Computed values

r2SCAN run on tantalum arsenide [#109], uniaxial strain ε = +1% along [100] finished: E_strained − E_unstrained = 0.957 meV atom⁻¹, uniaxial normal stress (compression negative) = 1.649 GPa
PET-OMAD-S (machine-learned potential) run on Cd3GeS3Te [#38], -4.5% biaxial strain parallel to (001) finished: E_strained − E_unstrained = 15.89 meV atom⁻¹, mean in-plane normal stress in the tension-positive convention = -2.310 GPa
r2SCAN run on SiO2 [Cc], +1.5% biaxial strain in the (001) plane finished: E_strained − E_unstrained = 0.786 meV atom⁻¹, mean in-plane normal stress in the tension-positive convention = 0.880 GPa
PET-MAD-S 1.6 (machine-learned potential) run on NiRuCu3 [#44], under +3.38% shear between [010] and [100] finished: E_strained − E_unstrained = 4.776 meV atom⁻¹, shear component of the stress tensor = 3.900 GPa